DFT results

Crystal; Case; Method; Remark; Result
fluorinated monoclinic HfO2(-111) at a coverage of 18.3 F nm⁻²; one impact of a neutral 25 eV Ar atom, angle of incidence 55° (normal = 0°), 1.61 Å from F 1.2 Å above the top and 1.79 Å from F 0.3 Å above the top, 0 K, depth below the topmost host atom, negative for positions above it; r2SCAN molecular dynamics; one trajectory, not a mean; "kinetic energy (KE) of the substrate atoms at a simulation time of 36.9 fs 0.89 eV; kinetic energy (KE) of the substrate atoms at a simulation time of 43.4 fs 3.07 eV; kinetic energy (KE) of the substrate atoms at a simulation time of 53.5 fs 7.34 eV; kinetic energy (KE) of the substrate atoms at a simulation time of 83.9 fs 9.14 eV; kinetic energy (KE) of the substrate atoms at a simulation time of 113.8 fs 8.01 eV; kinetic energy (KE) of the substrate atoms at a simulation time of 137.8 fs 8.86 eV"
amorphous SiO2 with 4.1 OH/nm²; "band of the Si-O stretch of OH bonded to Si (mixed with the bend of OH bonded to Si; motion of the slab's own bonds; the higher in wavenumber of 2 such; one mode per cell) at the reacting site after the step O-H* + SiMe3(OEt) → O-SiMe2(OEt)* + CH4, A_cell = 1.5 nm²"; r2SCAN+rVV10; "not checked against measurements; one small patch, and a learned potential made the glass; the product may have lower forms"; infrared intensity per cell for polarization perpendicular to the surface 120 km/mol